Simulation summary

Within rev-vdW-DF2, I(ads) on Ru(0001) predosed with Cl to 6.9 atoms per nm² (1.02 nm² cell) is found to have a Bader charge on the adsorbate (net) of -0.09 e, a ΔWF on adsorption of -0.17 eV and a wavenumber of the stiffest harmonic adsorbate mode of 131 1/cm. Co(iPr-dad)2 adsorbed on Co/Si-terminated CoSi(100) precovered with 14.1 Si per nm² (1.56 nm² cell, iPr-dad: 1,4-diisopropyl-1,4-diazabutadiene) was studied in rev-vdW-DF2 (remark: the surface itself rearranges), where its Bader charge on the adsorbate (net) equals -0.36 e, its ΔWF on adsorption equals -0.83 eV and its wavenumber of the stiffest harmonic adsorbate mode equals 3100 1/cm. trisilylamine adsorbed on GaN(0001), with OH on three in four of the top Ga atoms and H2O on the rest (coverage 0.95 per nm², intact) was studied in r2SCAN+rVV10 (remark: the slab has an unscreened polarization field; the surface is metastable, as it has a lower form), where its Bader charge on the adsorbate (net, positive for electron loss) equals 0.02 e and its vacuum level shift upon adsorption equals 0.07 eV. Within rev-vdW-DF2, atomic H adsorbed on Al/Co-terminated CoAl(110) precovered with 3.3 N(CH3)2 per nm² (0.91 nm² cell) is found to have a Bader charge on the adsorbate (net) of -0.43 e, a ΔWF on adsorption of -0.01 eV and a wavenumber of the stiffest harmonic adsorbate mode of 1138 1/cm. CoH(PF3)4 adsorbed on Si-terminated CoSi2(111) precovered with 6.1 Co per nm² (1.49 nm² cell) was studied in rev-vdW-DF2 (remark: an adsorbed state may be short-lived), where its Bader charge on the adsorbate (net) equals -0.34 e, its ΔWF on adsorption equals 0.00 eV and its wavenumber of the stiffest harmonic adsorbate mode equals 1414 1/cm. CCCHO* on Rh(100) was studied in rev-vdW-DF2, where its Bader charge on the adsorbate (net) equals -0.87 e, its work function change upon adsorption at one adsorbate per 1.16 nm² equals -0.16 eV and its wavenumber of the stiffest harmonic adsorbate mode equals 3009 1/cm. Within rev-vdW-DF2, Ni(CH3CH(CH3)NCHCHNC(CH3)CH3)(iPr-dad) adsorbed on Ni/Si-terminated NiSi(010) (axes b < a < c) (iPr-dad: 1,4-diisopropyl-1,4-diazabutadiene) (remark: some starts fell apart, so it may be short-lived) is found to have a Bader charge on the adsorbate (net) of -2.71 e, a work function change upon adsorption at one adsorbate per 1.73 nm² of -1.37 eV and a wavenumber of the stiffest harmonic adsorbate mode of 3130 1/cm. HCO* on N(CH3)2-precovered Mo(321), 3.6 N(CH3)2 nm⁻² (1.11 nm² cell) was studied in rev-vdW-DF2, where its Bader charge on the adsorbate (net) equals -1.19 e, its ΔWF on adsorption equals 0.10 eV and its wavenumber of the stiffest harmonic adsorbate mode equals 2890 1/cm.